Calculated properties

Calculations on the neutral point defect V_Hf (next to 4 Se and 2 Te) in a sheet of HfSeTe (supercell of 27 atoms) with r2SCAN meta-GGA yield a calculated widest gap near the Fermi level of 0.853 eV and a calculated gap between filled and empty levels of 0.853 eV.
With DD-PBE0, we obtain for the point defect Ir_Zn in spinel zinc gallate [Fd-3m, No. 227] (1 out of 4) (remark: doubtful) a calculated widest gap near the Fermi level of 2.568 eV.
Calculations on the point defect Ba_Na in Rb2Na2ThO4 [C2/m, No. 12] (1 out of 6) with r2SCAN meta-GGA yield a calculated widest gap near the Fermi level of 1.876 eV and a calculated gap between filled and empty levels of 0.000 eV.
Calculations on the point defect Mn_Ag in Ag2TiF6 (silver hexafluorotitanate) [P-31m, No. 162] (1 out of 6) with RS-DDH yield a calculated widest gap near the Fermi level of 3.439 eV, a calculated gap between filled and empty levels of 0.604 eV, a net spin moment of the cell of 4 μB and a largest spin moment on one atom of 4.661 μB.